Simulation summary

IrFeZn₆ in No. 25 | PBEsol (remark: not the ground state) | frequency of the lowest Γ-point optical mode (negative values denote imaginary frequencies) 70.48 cm^-1
Nb2InO6 in C2/m | SevenNet-0 (machine-learned potential) | frequency of the lowest Γ-point optical mode (negative values denote imaginary frequencies) 27.42 cm^-1
RbCdSbCl₆ in No. 149 | MACE-MPA-0 (machine-learned potential) | frequency of the lowest Γ-point optical mode (negative values denote imaginary frequencies) 22.32 cm^-1
Ir₄CuPt₃ in No. 42 | PET-OMat-S (machine-learned potential) | frequency of the lowest Γ-point optical mode (negative values denote imaginary frequencies) 74.01 cm^-1
Ca₂Ti₂SnO₈ in No. 12 | MACE-MPA-0+D3(BJ) (machine-learned potential) | frequency of the lowest Γ-point optical mode (negative values denote imaginary frequencies) 42.82 cm^-1
GaP (gallium phosphide) in No. 166 | PBEsol | frequency of the lowest Γ-point optical mode (negative values denote imaginary frequencies) 70.73 cm^-1
HfIrPd in No. 63 | PBEsol | frequency of the lowest Γ-point optical mode (negative values denote imaginary frequencies) 40.29 cm^-1
MgCd₄STe₄ in No. 119 | r2SCAN | frequency of the lowest Γ-point optical mode (negative values denote imaginary frequencies) 30.68 cm^-1
GeSi7C2 in R3m | SevenNet-0 (machine-learned potential) | frequency of the lowest Γ-point optical mode (negative values denote imaginary frequencies) 74.47 cm^-1
Pb₃MgO in No. 221 | HSEsol+SOC | frequency of the lowest Γ-point optical mode (negative values denote imaginary frequencies) -61.04 cm^-1
W₄Ni₃ in No. 191 | EAM (force field) | frequency of the lowest Γ-point optical mode (negative values denote imaginary frequencies) 98.93 cm^-1
Ca₂LuSbO₆ in No. 12 | MACE-MPA-0 (machine-learned potential) | frequency of the lowest Γ-point optical mode (negative values denote imaginary frequencies) 69.56 cm^-1
CsKZn₂P₂ in No. 164 | PET-OMat-S (machine-learned potential) | frequency of the lowest Γ-point optical mode (negative values denote imaginary frequencies) 44.15 cm^-1
BaCa₂Zn₂MgCd in No. 160 | PET-OMAD-S (machine-learned potential) | frequency of the lowest Γ-point optical mode (negative values denote imaginary frequencies) 49.85 cm^-1
Ba2CaTaO6 in C2/m | MACE-MPA-0 (machine-learned potential) | frequency of the lowest Γ-point optical mode (negative values denote imaginary frequencies) 18.81 cm^-1
Co₆SiSb in No. 123 | MACE-MPA-0 (machine-learned potential) | frequency of the lowest Γ-point optical mode (negative values denote imaginary frequencies) 93.77 cm^-1